When NiCoMnF6 in P42nm is calculated with r2SCAN+U, the crystal density is 4.40 g/cc and the decomposition energy ΔE_d (compound minus competing phases) is 3 meV atom⁻¹.
When CaFe2O2Se2 in P21/c (transition: Néel) is calculated with r2SCAN linear response, Monte Carlo, the Néel point calculated by the linear-response method is 773 K.